We ran rev-vdW-DF2 on MoCl3 adsorbed on Mo/Si-terminated tetragonal MoSi2(110) and found that its shortest bond from adsorbate Mo to surface Si is 2.40 Å, its shortest bond from adsorbate Mo to surface Mo is 3.07 Å, its shortest bond from adsorbate Cl to surface Mo is 2.54 Å and its longest Mo-Cl bond length within the adsorbate is 2.59 Å. We ran rev-vdW-DF2 on surface-bound MoF3 on silicon-terminated Mo5Si3(110) and found that its shortest bond from adsorbate Mo to surface Si is 2.46 Å, its shortest bond from adsorbate Mo to surface Mo is 3.05 Å, its shortest bond from adsorbate F to surface Mo is 2.12 Å and its longest Mo-F bond length within the adsorbate is 2.10 Å.